Simulation summary

[SevenNet-0+D3(BJ) (machine-learned potential)] ordered Hg0.25Zn0.75Se0.5Te0.5 [No. 156], +3% [11-20] uniaxial strain, lateral dimensions fixed: minimum optical phonon frequency ω_min at the Γ point (imaginary modes negative) = 23.72 cm^-1
[rVV10] ordered Hf0.5Zr0.5S1.5Se0.5 [No. 8]: minimum optical phonon frequency ω_min at the Γ point (imaginary modes negative) = 57.42 cm^-1
[r2SCAN] ordered Sn0.125Si0.375Ge0.5 [No. 156], at a pressure of 1.5 GPa: minimum optical phonon frequency ω_min at the Γ point (imaginary modes negative) = 48.02 cm^-1
[r2SCAN] ordered Ta2.5Nb0.5C2 [No. 83], at a pressure of 3 GPa: minimum optical phonon frequency ω_min at the Γ point (imaginary modes negative) = 78.98 cm^-1
[PBEsol] omega-phase titanium, -0.75% axial strain in the [0001] direction: minimum optical phonon frequency ω_min at the Γ point (imaginary modes negative) = 143.4 cm^-1
[r2SCAN] ordered Mo0.5W0.5Ge2 [No. 65]: minimum optical phonon frequency ω_min at the Γ point (imaginary modes negative) = 130.6 cm^-1
[PET-OMat-S (machine-learned potential)] MgYPd4 [No. 216]: minimum optical phonon frequency ω_min at the Γ point (imaginary modes negative) = 18.94 cm^-1
[PET-OMAD-S (machine-learned potential)] RbBeP [P63/mmc]: minimum optical phonon frequency ω_min at the Γ point (imaginary modes negative) = 60.52 cm^-1, lattice thermal conductivity (κxx + κyy + κzz)/3 at 300 K = 11.74 W/(m·K), κL perpendicular to c at 300 K = 15.64 W/(m·K), lattice thermal conductivity in the c direction at 300 K = 3.949 W/(m·K), average κL at 300 K (isotopically pure) = 11.78 W/(m·K)
[PET-OMat-S (machine-learned potential)] Ga6P5Sb [No. 156]: minimum optical phonon frequency ω_min at the Γ point (imaginary modes negative) = 37.87 cm^-1, lattice thermal conductivity (κxx + κyy + κzz)/3 at 300 K = 16.29 W/(m·K), κL perpendicular to c at 300 K = 20.72 W/(m·K), lattice thermal conductivity in the c direction at 300 K = 7.426 W/(m·K), average κL at 300 K (isotopically pure) = 16.86 W/(m·K)
[PBEsol] ordered Cd0.4Hg0.6Te [No. 160], (0001) biaxial strain, ε = -3%: minimum optical phonon frequency ω_min at the Γ point (imaginary modes negative) = 15.99 cm^-1
[HSE06] RbScO2 [No. 194], -2% axial strain in the [1-100] direction: minimum optical phonon frequency ω_min at the Γ point (imaginary modes negative) = 67.85 cm^-1
[SOGGA] ordered In0.5Ga0.5As0.25P0.75 [No. 160], at a pressure of 2 GPa: minimum optical phonon frequency ω_min at the Γ point (imaginary modes negative) = 35.57 cm^-1
[rVV10] ZnSc2GeO6 [No. 164]: minimum optical phonon frequency ω_min at the Γ point (imaginary modes negative) = 53.24 cm^-1
[r2SCAN] InAlO3 [R3m]: minimum optical phonon frequency ω_min at the Γ point (imaginary modes negative) = 188.6 cm^-1, lattice thermal conductivity (κxx + κyy + κzz)/3 at 300 K = 30.30 W/(m·K), κL perpendicular to c at 300 K = 32.61 W/(m·K), lattice thermal conductivity in the c direction at 300 K = 25.68 W/(m·K), average κL at 300 K (isotopically pure) = 30.36 W/(m·K)
[HSE03] Sc2Zn2Sn [No. 65]: minimum optical phonon frequency ω_min at the Γ point (imaginary modes negative) = 79.00 cm^-1
[HSE06] Hf2IrPd [No. 139]: minimum optical phonon frequency ω_min at the Γ point (imaginary modes negative) = 43.97 cm^-1
[PBEsol] ZrSiC2 [P3m1]: minimum optical phonon frequency ω_min at the Γ point (imaginary modes negative) = 166.3 cm^-1
[MACE-MPA-0 (machine-learned potential)] PtCu3Ag2 [No. 164]: minimum optical phonon frequency ω_min at the Γ point (imaginary modes negative) = 40.68 cm^-1
[PET-OMat-S (machine-learned potential)] Mn3HgSe2Te2 [No. 156] (remark: not the ground state): minimum optical phonon frequency ω_min at the Γ point (imaginary modes negative) = 21.23 cm^-1
[HSE06] TiSnO4 [No. 141]: minimum optical phonon frequency ω_min at the Γ point (imaginary modes negative) = -135.7 cm^-1
[r2SCAN] Mg4ZnSe5 [R3m], at 3 GPa: minimum optical phonon frequency ω_min at the Γ point (imaginary modes negative) = 31.59 cm^-1, average high-frequency dielectric constant = 4.640, zero-frequency electronic refractive index (directional average) = 2.154, double refraction (ne − no) = -0.030
[r2SCAN+D3(BJ)] Sn2TiTe6 [No. 164]: minimum optical phonon frequency ω_min at the Γ point (imaginary modes negative) = 16.94 cm^-1
[PET-OMat-S (machine-learned potential)] YCrF6 [R-3], -4.5% biaxial strain in the (0001) plane: minimum optical phonon frequency ω_min at the Γ point (imaginary modes negative) = 73.55 cm^-1
[SG4] Sr2AgAl [No. 123]: minimum optical phonon frequency ω_min at the Γ point (imaginary modes negative) = 75.50 cm^-1
[PET-MAD-S 1.6 (machine-learned potential)] HfVCN [No. 31]: minimum optical phonon frequency ω_min at the Γ point (imaginary modes negative) = 86.62 cm^-1
[rev-vdW-DF2] AlPS4 (aluminum thiophosphate) [No. 16]: minimum optical phonon frequency ω_min at the Γ point (imaginary modes negative) = 36.91 cm^-1
[PBEsol] IrPtNi2Ge2 [No. 99]: minimum optical phonon frequency ω_min at the Γ point (imaginary modes negative) = 76.25 cm^-1, phonon-limited basal-plane resistivity at 300 K = 39.25 micro-ohm cm, phonon-limited resistivity along the c axis at 300 K = 31.09 micro-ohm cm, e-ph coupling constant = 0.329, electron mean free path λ (300 K) = 4.712 nm
[optPBE-vdW] COSe [No. 160], at the lattice parameters of COS: minimum optical phonon frequency ω_min at the Γ point (imaginary modes negative) = 99.49 cm^-1
[PBEsol] RbIn4I5 [No. 87], (001) biaxial strain, ε = +1.5%: minimum optical phonon frequency ω_min at the Γ point (imaginary modes negative) = 22.20 cm^-1
[HISS] Sc3C2 [R-3m]: minimum optical phonon frequency ω_min at the Γ point (imaginary modes negative) = 133.4 cm^-1
[HSE06] TlFeB2O6 [R-3], on the lattice of InFeB2O6: minimum optical phonon frequency ω_min at the Γ point (imaginary modes negative) = 145.2 cm^-1
[PET-MAD-S 1.6 (machine-learned potential)] BaPdH6 [No. 166], at the lattice parameters of SrPdH6: minimum optical phonon frequency ω_min at the Γ point (imaginary modes negative) = 137.3 cm^-1